| Crystal | Theory | Film–substrate separation [Å] |
|---|---|---|
| gold(111) on a sodium tantalate (010) (orthorhombic perovskite structure) substrate | r2SCAN+rVV10 | 2.43 |
| Ag(001) on KTaO3(110) (cubic perovskite structure) | r2SCAN+rVV10 | 2.12 |
| niobium(110) on a lanthanum oxybromide (001) (matlockite structure) substrate | r2SCAN+rVV10 | 2.30 |
| tantalum(110) on a calcium zirconate (001) (orthorhombic perovskite structure) substrate | r2SCAN+rVV10 | 1.99 |